DFT results

Compound & Symmetry & Functional & Calculated band gap [eV] \\
\hline
Se$_3$Sn$_2$Te & R3m & HISS & 0.00 \\